Zr2HfS6 (space group C2/m) / hybrid DFT (HSE06) / theoretical monolayer bandgap Eg 2.02 eV
Mn(OH)2 (manganese hydroxide) (space group P-3m1) / hybrid DFT (HSE06) / theoretical monolayer bandgap Eg 2.58 eV
TmTe3 (thulium tritelluride) (space group Cmcm) / r2SCAN+rVV10 (remark: 4f levels left out) / theoretical monolayer bandgap Eg 0.00 eV
PbTiO3 (PTO) (space group C2/m) / hybrid DFT (HSE06) / theoretical monolayer bandgap Eg 4.00 eV
SiAsTe3 (space group R-3) / hybrid DFT (HSE06) / theoretical monolayer bandgap Eg 1.64 eV
AmS2I2 (space group P-1) / r2SCAN+rVV10 / theoretical monolayer bandgap Eg 0.00 eV / theoretical energy gap in the semiconducting spin channel of a single layer 3.23 eV
BiGaAl2Se6 (space group C2/c) / hybrid DFT (HSE06) / theoretical monolayer bandgap Eg 2.77 eV
SrBi2O4 (space group C2/m) / hybrid DFT (HSE06) / theoretical monolayer bandgap Eg 4.31 eV
ZrSe3 (zirconium triselenide) (space group Cmcm) / hybrid DFT (HSE06) / theoretical monolayer bandgap Eg 1.30 eV
Ca3SrBr8 (space group R-3m) / hybrid DFT (HSE06) / theoretical monolayer bandgap Eg 6.40 eV
SnBiRbS3 (space group P21/m) / hybrid DFT (HSE06) / theoretical monolayer bandgap Eg 2.21 eV
C6H18FeHgN4Sb2Se5 (space group P-1) / r2SCAN+rVV10 / theoretical monolayer bandgap Eg 1.05 eV / theoretical minimum vertical band gap of the free-standing layer 1.05 eV / theoretical SOC-included band gap Eg of the monolayer 1.04 eV
Er2Te5O13 (space group P-1) / hybrid DFT (HSE06) (remark: 4f levels left out) / theoretical monolayer bandgap Eg 4.35 eV
Bi2SrAs2 (space group R-3m) / r2SCAN+rVV10 / theoretical monolayer bandgap Eg 0.00 eV
PuTlBr4 (space group C2/m) / hybrid DFT (HSE06) / theoretical monolayer bandgap Eg 2.86 eV
GeAsSe (space group C2/m) / hybrid DFT (HSE06) / theoretical monolayer bandgap Eg 1.31 eV
CuSbS3 (space group R-3) / hybrid DFT (HSE06) / theoretical monolayer bandgap Eg 1.23 eV
Ni2CdCl6 (space group P-31m) / hybrid DFT (HSE06) / theoretical monolayer bandgap Eg 4.46 eV
C6H6Cl2KNO3S (space group P21/c) / hybrid DFT (HSE06) / theoretical monolayer bandgap Eg 4.65 eV
Pb3B2O6 (space group C2/m) / hybrid DFT (HSE06) / theoretical monolayer bandgap Eg 4.15 eV
ZnCa2O2Br2 (space group I4/mmm) / r2SCAN+rVV10 / theoretical monolayer bandgap Eg 2.61 eV / theoretical minimum vertical band gap of the free-standing layer 3.71 eV
KFeC6O3N3 (space group R-3) / hybrid DFT (HSE06) / theoretical monolayer bandgap Eg 6.19 eV
Hf2TeS6 (space group C2/m) / hybrid DFT (HSE06) / theoretical monolayer bandgap Eg 2.10 eV
CuTiPS5 (space group P-1) / hybrid DFT (HSE06) / theoretical monolayer bandgap Eg 1.44 eV